compound	symmetry	functional	phonon energy below which half of the resistivity at 77 K lies [meV]
Zn4Ag4Mg	No. 139	r2SCAN meta-GGA	9.8